r²SCAN+rVV10 gives amorphous (Ta2O5)0.408(SiO2)0.352(HfO2)0.239 (remark: a learned potential made the glass; this method failed its lab check; its conductivities tend to be low) a Allen-Feldman thermal conductivity (600 K) of 0.711 W/(m K).